[rigid-ion Morse (force field)] ZrTi3O8 (space group P-4m2), -3.6% biaxial strain in the (110) plane: total energy per atom referenced to zero strain = 28.77 meV atom⁻¹, average of the two in-plane principal stresses (tension taken as positive) = -10.79 GPa
[PBE] PtS2, sheet: electron affinity = 4.61 eV
[r2SCAN] TiPdSi2 (space group Pmc21), +2% biaxial strain in the (010) plane: density of states N(E) averaged over approximately E_F ± 0.4 eV = 0.523 states/eV per atom
[LDA] BeZnS2 (space group P-6m2) (remark: doubtful): lowest ω_opt(Γ) (< 0 if imaginary) = -352.9 cm⁻¹
[MACE-MPA-0 (machine-learned potential)] BaSrZr2O6 (space group Amm2): lowest ω_opt(Γ) (< 0 if imaginary) = 66.13 cm⁻¹
[PET-OMAD-S (machine-learned potential)] CaMgTe4 (space group P21/c): lowest ω_opt(Γ) (< 0 if imaginary) = 14.78 cm⁻¹
[r2SCAN] IrPt3Al6 (space group P3m1) (remark: doubtful: it includes the strain energy of another functional's geometry): ΔH_f = -1.05 eV/atom
[LDA] ZnSnN2 (space group R-3m): ΔH_f = 0.00 eV/atom
[r²SCAN+D3(BJ)] HfTiS4 (space group P-3m1), +1% biaxial strain in the (0001) plane: lowest ω_opt(Γ) (< 0 if imaginary) = 30.75 cm⁻¹
[r2SCAN] TaNb5C2N4 (space group C2/m), -0.8% biaxial strain in the (010) plane: largest C–ligand distance in the first coordination shell = 2.184 Å, (010) out-of-plane strain = 0.594 %
[SevenNet-0 (machine-learned potential)] Sr2ZrSnO6 (space group Fm-3m): atomic volume = 14.3 Å³ per atom
[PBEsol] Nb3Ga (space group Pm-3m) (remark: doubtful): Fermi velocity averaged over the Fermi surface = 3.264 10⁵ m/s
[r2SCAN] Sr3Zr3In2C2 (space group P-4m2): atomic volume = 23.9 Å³ per atom
[PET-OMat-S (machine-learned potential)] FeCo2Si6 (space group P-3m1), +2% uniaxial strain along [0001]: total energy per atom referenced to zero strain = 2.463 meV atom⁻¹, uniaxial stress (tension positive) = 2.884 GPa
[PBEsol] FeNiSi2 (space group Pmn21), -3% biaxial strain in the (001) plane: total energy per atom referenced to zero strain = 24.82 meV atom⁻¹, average of the two in-plane principal stresses (tension taken as positive) = -11.66 GPa
[PBEsol] alpha-quartz SiO2, +2% biaxial strain in the (0001) plane (remark: doubtful): lowest ω_opt(Γ) (< 0 if imaginary) = 107.8 cm⁻¹